First-principles data

EuPd2Cu3 (P6/mmm) by r2SCAN -> electrons per atom (filled shells, Cu 3d) 9.8, band centre from the Fermi level (filled shells, Cu 3d) -2.67 eV
KSr2TaO5 (Immm, orthorhombic) by r²SCAN shifted to the HSE06 gap -> refractive index at long wavelengths 1.88, electronic permittivity 3.52, refractive index at 589 nm 1.91, birefringence at long wavelengths 0.064, birefringence at 589 nm 0.068, Abbe number 34
NaGdSiS4 (P21, monoclinic) by HSE06 -> computed band gap 3.73 eV
Sc2Co2Al (Cmmm) by r2SCAN -> net moment 0.34 μB per atom
Y3Ir7Ga2 (R-3m) by r2SCAN -> permittivity at 633 nm (ε1) -8.1, permittivity at 633 nm (ε2) 28
Y2Mo2Ge2C (C2/m) by r2SCAN -> plasma frequency 2.68 eV, rms Fermi velocity 4.53 ×10⁵ m/s, resistivity times mean free path 33.3 ×10⁻¹⁶ Ω m², lowest plasma frequency 2.34 eV, highest plasma frequency 3.01 eV, resistivity times mean free path along best axis 26.7 ×10⁻¹⁶ Ω m²
Ca4Ag3Ga (Pmm2, orthorhombic) by r2SCAN -> width of hyperbolic range 0.00 eV, mean interband ε2 from 800 to 2500 nm 35
Y2NiIr (Amm2, orthorhombic) by r2SCAN -> resistivity times mean free path along worst axis 24.3 ×10⁻¹⁶ Ω m²
Mn2Ni3Ir3 (Pmmm) by r2SCAN -> electrons per atom (filled shells, Mn 3d) 5.6, band centre from the Fermi level (filled shells, Mn 3d) -2.87 eV, electrons per atom (filled shells, Ni 3d) 8.8, band centre from the Fermi level (filled shells, Ni 3d) -2.05 eV, electrons per atom (filled shells, Ir 5d) 8.0, band centre from the Fermi level (filled shells, Ir 5d) -3.46 eV
Ta2Ni9Ge (P4/mmm, tetragonal) by r2SCAN -> wavelength (dip in reflectance) 630 nm, reflectance (dip in reflectance) 57 %
Rb3Ce2AcSe6 (C2/m, monoclinic) by r²SCAN+rVV10 shifted to the HSE06 gap -> onset of direct absorption at 1 per μm 3.32 eV, computed onset above band gap 0.21 eV, onset of direct absorption at 10 per μm 5.10 eV, direct absorption at 589 nm 0.00 per μm, efficiency of an ideal solar cell 0.5 μm thick by direct absorption 1.0 %
Ba3Al3As5 (R-3c) by r²SCAN+rVV10 -> electron mass (in the ab plane) 4.9 m_e, electron mass (along c) 2.7 m_e
SrBi2Ta2O9 (Aea2, orthorhombic) by r²SCAN+SOC -> valence spin splitting 8 meV, conduction spin splitting 5 meV, conduction spin splitting coefficient α 0.22 eV Å
Tl2SnAs2O6 (P-3m1) by r²SCAN+rVV10 -> mean Bader basin volume (Tl) 28.7 Å³, mean Bader basin volume (Sn) 9.9 Å³, mean Bader basin volume (As) 12.8 Å³, mean Bader basin volume (O) 14.4 Å³
Ba7ZnBi2O2 (I4/mmm, tetragonal) by r²SCAN+rVV10 -> states at the Fermi level per eV per atom of its element (Ba 5d) 0.24, states at the Fermi level per eV per atom of its element (Zn 3d) 0.002, states at the Fermi level per eV per atom of its element (Bi 6s) 0.004, states at the Fermi level per eV per atom of its element (Bi 6p) 0.043, states at the Fermi level per eV per atom of its element (O 2p) 0.004
CaIr2O6 (Pnma) by r2SCAN -> states at the Fermi level per eV per atom of its element (Ca 3d) 0.027, states at the Fermi level per eV per atom of its element (Ir 5d) 0.64, states at the Fermi level per eV per atom of its element (O 2p) 0.18
Sc3Cu7Zn2 (R-3m, rhombohedral) by r2SCAN -> electrons per atom (filled shells, Sc 3d) 1.9, band centre from the Fermi level (filled shells, Sc 3d) -1.97 eV, electrons per atom (filled shells, Cu 3d) 9.7, band centre from the Fermi level (filled shells, Cu 3d) -3.33 eV, electrons per atom (filled shells, Zn 3d) 10, band centre from the Fermi level (filled shells, Zn 3d) -7.61 eV
CsLa(CO3)2 (C2/c, monoclinic) by r2SCAN -> volume 15.8 Å³ per atom
Sr2Ag3In4Sn (P-4m2, tetragonal) by r2SCAN -> field gradient Vzz (Sr) 2.82 ×10²¹ V/m², field gradient's asymmetry (Sr) 0.61, quadrupole coupling size (Sr) 20.8 MHz, highest NQR line (Sr) 3.36 MHz, field gradient Vzz (Sn) -6.75 ×10²¹ V/m², field gradient's asymmetry (Sn) 0.00
CuAu (C2/m, monoclinic) by r2SCAN -> interband ε2 (0.5 eV) 85, interband ε2 (0.75 eV) 42, interband ε2 (1 eV) 14, interband ε2 (1.25 eV) 6.3, interband ε2 (1.5 eV) 3.6, interband ε2 (2 eV) 8.5
Ra2LuTaO6 (Fm-3m) by HSE06 -> computed least direct gap 5.12 eV, computed band gap with spin-orbit coupling 4.96 eV, computed least direct gap with spin-orbit coupling 4.96 eV
Hf2TaAu (P4/mmm, tetragonal) by r2SCAN -> reflectance (450 nm) 49 %, reflectance (550 nm) 54 %, reflectance (633 nm) 56 %, reflectance (650 nm) 58 %
Mg3Zr2NbN6 (C2/m, monoclinic) by r2SCAN -> elastic constant (C44) 126 GPa, elastic constant (C55) 166 GPa, elastic constant (C66) 161 GPa, elastic constant (C15) -2.8 GPa, elastic constant (C25) 14.7 GPa, elastic constant (C35) 38.3 GPa
Ca4SnAs (P4/mmm, tetragonal) by r2SCAN -> mean Bader charge (Ca) 1.32 e, mean Bader charge (Sn) -2.85 e, mean Bader charge (As) -2.43 e